Computed values

- Ru(0001) with one hcp-bound O atom per four top-layer Ru atoms (2×2 periodicity), Cl atom (in Cl4Mo; bonded to Mo, and to Ru of the surface; one of 3 alike) of reacted MoCl5 (split into Cl4Mo (on Ru) and Cl (on Ru)), θ = 0.99 nm⁻²: r²SCAN on r²SCAN+rVV10 geometries (remark: other products may be lower) Bader charge of Cl (ground state) -0.45 e, Bader charge of Cl (with the core hole, counting its charge) 0.00 e, adsorbate's gain of Bader electrons with the core hole (which overstates the charge transfer) 0.72, range of the initial-state Cl 2p3/2 shifts over the like atoms (highest less lowest) 0.08 eV